Within r2SCAN ΔSCF on r2SCAN+rVV10 geometries, an N atom (in F2N; bonded to 2 F, and to Ge of the surface) of reacted NF3 (split into F2N (on Ge) and F (on Ge)) on Ge(100)-2×1 surface saturated with H–Ge–Ge–OH dimers, all oriented the same way within a row (coverage 0.78 per nm²) (remark: other products may be lower; less sure, as electrons probably drifted into a level that the hole pulls down) is found to have a BE(N 1s) relative to E_vac of the surface prior to adsorption (single-line experimental calibration) of 406.85 eV.